DFT results

Formula & System & Theory & Remark & Result \\
\hline
the reaction CH2CO* → CH2* + CO* on Ru(10-11) & - & harmonic transition-state theory on optB88-vdW//rev-vdW-DF2 & the same calculation in rev-vdW-DF2 missed its lab check on barriers; the saddle is mainly another motion than the bond's breaking & log10 k$_{fwd}$ (s⁻¹) at 200 °C 4.5; log10 k$_{fwd}$ (s⁻¹) at 300 °C 6.1; log10 k$_{fwd}$ (s⁻¹) at 400 °C 7.3; lg(k$_{rev}$/s⁻¹) at 300 °C, site-normalised, unit coverages 0.2; log10 of the reactive uptake coefficient per gas-surface collision at T = 300 °C 0.0 \\
the reaction CH3CH2CH2CH2* → CH3CH2CH2CH* + H* on Co(0001) & - & harmonic transition-state theory on rev-vdW-DF2 & this method missed its lab check on barriers & log10 k$_{fwd}$ (s⁻¹) at 200 °C 8.7; log10 k$_{fwd}$ (s⁻¹) at 300 °C 9.5; log10 k$_{fwd}$ (s⁻¹) at 400 °C 10.1; lg(k$_{rev}$/s⁻¹) at 300 °C, site-normalised, unit coverages 7.7 \\
dissociation of COH* into OH* and C* on Si-terminated C49 TiSi$_{2}$(021) (lattice parameters a < c < b) & - & harmonic transition-state theory on rev-vdW-DF2 & this method missed its lab check on barriers & log10 k$_{fwd}$ (s⁻¹) at 200 °C 10.1; log10 k$_{fwd}$ (s⁻¹) at 300 °C 10.5; log10 k$_{fwd}$ (s⁻¹) at 400 °C 10.7; lg(k$_{rev}$/s⁻¹) at 300 °C, site-normalised, unit coverages -6.2 \\
CH$_{3}$(ads) → CH$_{2}$(ads) + H(ads) on Al-terminated Al$_{3}$Ti(110) & - & harmonic transition-state theory on RPBE//rev-vdW-DF2 & - & log10 k$_{fwd}$ (s⁻¹) at 200 °C 0.0; log10 k$_{fwd}$ (s⁻¹) at 300 °C 2.0; log10 k$_{fwd}$ (s⁻¹) at 400 °C 3.5; lg(k$_{rev}$/s⁻¹) at 300 °C, site-normalised, unit coverages 6.7 \\
the reaction MoBr4* + SiI3* → MoBr3* + SiBrI3* on Si-terminated tetragonal MoSi2(112) & - & harmonic transition-state theory on rev-vdW-DF2 & this method missed its lab check on barriers; close to its periodic image, so may depend on the cell's size; the path may rise further; only an estimate, as no saddle converged & base-10 logarithm of the per-site forward rate constant in s⁻¹ at 200 °C and unit coverages -4.3; base-10 logarithm of the per-site forward rate constant in s⁻¹ at 300 °C and unit coverages -1.4; base-10 logarithm of the per-site forward rate constant in s⁻¹ at 400 °C and unit coverages 0.7; lg(k$_{rev}$/s⁻¹) at 300 °C, site-normalised, unit coverages -5.4 \\
CHCHCHCHCCHC* → CCHCHCHCCHC* + H* on Rh(111) & - & harmonic transition-state theory on r²SCAN+rVV10//rev-vdW-DF2 & the same calculation in rev-vdW-DF2 missed its lab check on barriers; the slab's lower magnetic state isn't used & log10 k$_{fwd}$ (s⁻¹) at 200 °C 10.4; log10 k$_{fwd}$ (s⁻¹) at 300 °C 10.9; log10 k$_{fwd}$ (s⁻¹) at 400 °C 11.3; lg(k$_{rev}$/s⁻¹) at 300 °C, site-normalised, unit coverages 7.5 \\
the reaction BH2OH* → BH2* + OH* on Mo(110) & - & harmonic transition-state theory on optB88-vdW//rev-vdW-DF2 & the same calculation in rev-vdW-DF2 missed its lab check on barriers & log10 k$_{fwd}$ (s⁻¹) at 200 °C 6.6; log10 k$_{fwd}$ (s⁻¹) at 300 °C 7.8; log10 k$_{fwd}$ (s⁻¹) at 400 °C 8.7; lg(k$_{rev}$/s⁻¹) at 300 °C, site-normalised, unit coverages 4.2; log10 of the reactive uptake coefficient per gas-surface collision at T = 300 °C 0.0 \\
the reaction Al(acac)Cl* → AlCl* + acac* on Al/Sc-terminated Al3Sc(111) & acac: acetylacetonate & harmonic transition-state theory on optB88-vdW//rev-vdW-DF2 & the same calculation in rev-vdW-DF2 missed its lab check on barriers; DFT didn't follow the whole path & log10 k$_{fwd}$ (s⁻¹) at 200 °C 5.7; log10 k$_{fwd}$ (s⁻¹) at 300 °C 6.9; log10 k$_{fwd}$ (s⁻¹) at 400 °C 7.7; lg(k$_{rev}$/s⁻¹) at 300 °C, site-normalised, unit coverages 7.3 \\